Simulation summary

| crystal | system | theory | remark | result |
|---|---|---|---|---|
| Ni grown on Ni(111) by thermal ALD with Ni(EtCp)2 as the precursor and H2O2 as the co-reactant | doses: 10 Pa for 2 s then 100 Pa for 10 s, with 5 s purges | a mean-field microkinetic model on r2SCAN+rVV10//rev-vdW-DF2 (worse than guessing on published processes) | this model missed its lab check; the model has no sink for the precursor's carbon, so any that stays limits growth; no growth of Ni, with solid C favoured; that may be false, as this functional puts deposition too far uphill | net Ni growth per cycle (100 °C) 0.00 atoms/nm² |
| sequential thermal exposure of Ni/Si-terminated NiSi(010) (axes b < a < c) to Ni(CH2CHCH2)2, then SiHCl3, then H2 for NiSi ALD | doses: 10 Pa for 2 s then 100 Pa for 10 s then 100 Pa for 10 s, with 5 s purges | a mean-field microkinetic model on optB88-vdW//rev-vdW-DF2 (worse than guessing on published processes) | this model missed its lab check; growth from the precursor alone may be false; the precursor already loosens a ligand as it lands; the model has no sink for the precursor's carbon, so any that stays limits growth; saturation is unsure, as dense layers rebuild the surface; no growth of NiSi, with solid C favoured; that may be false, as this functional puts deposition too far uphill | net Ni growth per cycle (100 °C) 0.012 atoms/nm²; net Si growth per cycle (100 °C) 0.00 atoms/nm² |